{"formula": "CdHg4S5", "sg": "I-4", "xc": "PET-OMAD-S (machine-learned potential)", "atomic volume [Å3/atom]": 25.2}
{"formula": "β-PtO2", "sg": "Pnnm", "xc": "GGA-PBEsol", "atomic volume [Å3/atom]": 10.7}
{"formula": "PbB2SiO6", "sg": "R-3", "xc": "r2SCAN meta-GGA", "atomic volume [Å3/atom]": 10.4}
{"formula": "Be2Cd2S3Se", "sg": "P3m1", "xc": "PET-OMat-S (machine-learned potential)", "atomic volume [Å3/atom]": 20.7}
{"formula": "CaMgRh2N2", "sg": "Fmmm", "xc": "HSE06 hybrid DFT", "atomic volume [Å3/atom]": 14.4}
{"formula": "Ti2Mo2S5Te3", "sg": "P3m1", "case": "+1.5% uniaxial strain along [1-100]", "xc": "r²SCAN+D3(BJ)", "atomic volume [Å3/atom]": 21.3}
{"formula": "TiNiCu", "sg": "I4mm", "xc": "r2SCAN meta-GGA", "atomic volume [Å3/atom]": 12.6}
{"formula": "TaNb2SiC4", "sg": "P3m1", "case": "at 4.5 GPa", "xc": "PET-OMat-S (machine-learned potential)", "atomic volume [Å3/atom]": 13.1}
{"formula": "GeSi4C4Sn", "sg": "I-4", "xc": "r2SCAN meta-GGA", "atomic volume [Å3/atom]": 13.1}
{"formula": "BaSr3Zn2", "sg": "P4mm", "xc": "SevenNet-0 (machine-learned potential)", "atomic volume [Å3/atom]": 40.0}
{"formula": "AgHg2InSe4", "sg": "I-42m", "case": "-1% biaxial strain in the (001) plane", "xc": "r²SCAN+D3(BJ)", "atomic volume [Å3/atom]": 28.2}
{"formula": "Cu4LiI5", "sg": "R-3m", "xc": "GGA-PBEsol", "atomic volume [Å3/atom]": 22.6}